Compound; System; Method; Remark; Result
a-HfO2 with an OH site density of 6.7 sites/nm²; reaction O-H* + Y(MeCp)3 → O-Y(MeCp)2* + MeCpH (Y(MeCp)3 = tris(methylcyclopentadienyl)yttrium), cell footprint 1.19 nm², gas pressure set to 10 Pa; transition-state theory on r²SCAN+rVV10; "this method missed its lab check on sticking probabilities; a lower path may exist; crowded by its periodic images; one patch of a glass that a learned potential made"; "lg(r_net / s⁻¹) per site, competing pathways excluded, T = 150 °C 4.1; lg(r_net / s⁻¹) per site, competing pathways excluded, T = 250 °C 4.1; lg(r_net / s⁻¹) per site, competing pathways excluded, T = 350 °C 4.0; lg(r_net / s⁻¹) per site, competing pathways excluded, T = 450 °C 3.8"
bare TiN(100) surface; "bis(ethylcyclopentadienyl)ruthenium adsorbed on a full inhibitor layer of iodoethane (bound by EtI → C2H5* + I*; 1.7 per nm²), less one molecule per cell,, cell footprint 1.78 nm²"; r²SCAN+rVV10; -; "minimum interatomic distance between H of the adsorbed molecule and Ti of the substrate surface 2.33 angstrom; Ru height of the precursor above the pristine layer's top heavy atom 1.8 angstrom; adsorbate net charge from Bader analysis -0.01 e"
amorphous SiO2 with 4.1 OH per nm²; "reaction Mo(MeCp)(CO)2(NO) → Mo(MeCp)(CO)(NO)* + CO (Mo(MeCp)(CO)2(NO) = dicarbonyl(methylcyclopentadienyl)(nitrosyl)molybdenum) at a full inhibitor layer of acetic acid (bound by AcOH + OH* → C2H3O2* + H2O; 3.4 per nm²), 1.45 nm² cell"; r²SCAN+rVV10; "not checked against measurements; one patch of a glass that a learned potential made; the slab has a lower form"; ΔE_r for forming the adsorbed products from the non-interacting reactants 1.00 eV